First-principles data

Within GGA-PBEsol, a freestanding sheet of CGT (on the lattice of CrSiTe3) is found to have an IP of 4.7 eV.